Simulation summary

With r2SCAN meta-GGA, we obtain for a neutral zinc monovacancy (site 3 of 4) in monoclinic Mg₃RhZn₈ (Cm) (36-atom simulation cell) (remark: doubtful: a label or description may not fit the structure that was computed) an average outward breathing displacement of the defect's nearest neighbours of -0.190 angstrom and a maximum host-atom displacement Δr_max of 2.143 angstrom.

Calculations on a neutral selenium monovacancy in orthorhombic K₂PdSe₂ (Immm) (35-atom simulation cell) with HSE06 hybrid DFT yield an average outward breathing displacement of the defect's nearest neighbours of -0.010 angstrom and a maximum host-atom displacement Δr_max of 0.101 angstrom.

Calculations on a neutral tantalum monovacancy in rhombohedral Zr₃TaC₂N₂ (R3̄m) (32-atom simulation cell) with r2SCAN meta-GGA yield an average outward breathing displacement of the defect's nearest neighbours of 0.090 angstrom and a maximum host-atom displacement Δr_max of 0.092 angstrom.

With r2SCAN meta-GGA, we obtain for a neutral iridium monovacancy in tetragonal Ir₄Ni₅ (I4/mmm) (27-atom simulation cell) an average outward breathing displacement of the defect's nearest neighbours of -0.036 angstrom and a maximum host-atom displacement Δr_max of 0.060 angstrom.